We ran r2SCAN meta-GGA on crystalline Ru3Zr on amorphous ZrO2 with 2 O/nm² between them (remark: a learned potential made the glass; this method failed its lab check) and found that its effective work function of the metal on the dielectric is 4.242 eV.
When Zr3W on top of amorphous ZrO2 is calculated with r2SCAN meta-GGA (remark: a learned potential made the glass; this method failed a lab check: effective work function on HfO₂), the effective work function of the metal on the dielectric is 3.694 eV.
We ran r2SCAN meta-GGA on crystalline Zr3MoN4 on top of amorphous HfO2, interfacial oxygen 2 nm⁻² (remark: a learned potential made the glass; this method failed its lab check) and found that its effective work function of the metal on the dielectric is 3.984 eV.
When crystalline NiRu on top of amorphous ZrO2 is calculated with r2SCAN meta-GGA (remark: a learned potential made the glass; this method failed its lab check), the effective work function of the metal on the dielectric is 4.378 eV.